Within PBEsol, TaPd8 (space group I4/mmm) is found to have an energy of formation of -0.34 eV per atom. Within PBEsol, CsNa2Sb (space group #160) is found to have an energy of formation of -0.39 eV per atom. Within PET-MAD-S 1.6 (machine-learned potential), Cd2ZnS2Se (space group #44) is found to have an energy of formation of -0.86 eV per atom. Within rev-vdW-DF2, Hf3SSe2Te3 (space group #156) is found to have an energy of formation of -1.14 eV per atom. Al2SSe2 (space group I41md) was studied in BLYP (remark: doubtful: it includes the strain energy of another functional's geometry), where its energy of formation equals -1.06 eV per atom. Co2AuCu2In (space group #156) was studied in PET-OMat-S (machine-learned potential), where its energy of formation equals 0.18 eV per atom. PbAg2GeO4 (space group #23) was studied in HSE06, where its energy of formation equals -0.93 eV per atom. Ba4Pd4Li3CuZn4 (space group R3m) was studied in PET-OMat-S (machine-learned potential), where its energy of formation equals -0.40 eV per atom. Within r2SCAN, Zn4SeSTe2 (space group #39) is found to have an energy of formation of -0.71 eV per atom. Ca2Pd4As3Sb (space group #115) was studied in r2SCAN, where its energy of formation equals -0.76 eV per atom. SnGeSi (space group #164) was studied in HSE06, where its energy of formation equals 0.17 eV per atom. Sr3ZnS4 (space group #123) was studied in mBEEF, where its energy of formation equals -1.80 eV per atom.